DFT results

- NiSc4N3 (P4mm, No. 99): r2SCAN ΔE vs. competing phases 48 meV per atom, density of states at the Fermi level 0.19 per eV per atom
- beta-tungsten monoboride: r2SCAN ΔE vs. competing phases 15 meV per atom, density of states at the Fermi level 0.38 per eV per atom
- CaDy2Ta2WN6 (C222_1, No. 20): r2SCAN (remark: with spin-orbit coupling) ΔE vs. competing phases 41 meV per atom
- Li3Zr2TiRh3Sn2Ge (Imm2, No. 44): r2SCAN+rVV10 ΔE vs. competing phases 15 meV per atom
- Pb2MnUO6 (R3, No. 146): r2SCAN+U ΔE vs. competing phases 36 meV per atom
- MnCo2Al3 (P-3m1): r2SCAN ΔE vs. competing phases 69 meV per atom, density of states at the Fermi level 0.34 per eV per atom
- double perovskite La2NiRuO6: r2SCAN ΔE vs. competing phases -22 meV per atom
- Mg2HgZnSb4 (Pc, No. 7): r2SCAN ΔE vs. competing phases 68 meV per atom
- Sn3SeS2 (Pnma, No. 62): r2SCAN+rVV10 ΔE vs. competing phases 4 meV per atom
- HfZr2Ta2O11 (C2, No. 5): r2SCAN ΔE vs. competing phases 29 meV per atom
- Ca7Nb8O24 (Pm, No. 6): r2SCAN ΔE vs. competing phases 46 meV per atom, density of states at the Fermi level 0.29 per eV per atom
- Au3Ge2Si3P6 (I-43m, No. 217): r2SCAN ΔE vs. competing phases 35 meV per atom
- CdSnSe3 (C222_1, No. 20): r2SCAN+rVV10 ΔE vs. competing phases 39 meV per atom
- BaS8 (C2, No. 5): r2SCAN ΔE vs. competing phases 37 meV per atom
- CsSrAsSe4 (Pnma, No. 62): r2SCAN+rVV10 ΔE vs. competing phases -4 meV per atom
- Bi3Co2NbO9 (P2_1/c, No. 14): r2SCAN+U ΔE vs. competing phases 34 meV per atom
- YSb3Se6 (P2_1/c, No. 14): r2SCAN ΔE vs. competing phases 26 meV per atom
- YSc2Zr2N5 (C2/m): r2SCAN ΔE vs. competing phases 37 meV per atom, density of states at the Fermi level 0.20 per eV per atom
- BeF2 (beryllium fluoride) (Cmc2_1, No. 36): r2SCAN+rVV10 ΔE vs. competing phases 44 meV per atom
- Sr4La4Al6WSiO24 (Cmmm, No. 65): r2SCAN ΔE vs. competing phases 52 meV per atom, E_coh per atom 6.48 eV per atom
- BaRu2B2 (I4/mmm, No. 139): r2SCAN ΔE vs. competing phases -43 meV per atom, density of states at the Fermi level 0.48 per eV per atom
- Tb2Ni6ZnAl8Si (Cmmm, No. 65): r2SCAN ΔE vs. competing phases 64 meV per atom, density of states at the Fermi level 0.31 per eV per atom
- BaCu6O4 (P2_1/c, No. 14): r2SCAN+U ΔE vs. competing phases 26 meV per atom
- Pb2TiSnO6 (R3, No. 146): r2SCAN (remark: with spin-orbit coupling) ΔE vs. competing phases 52 meV per atom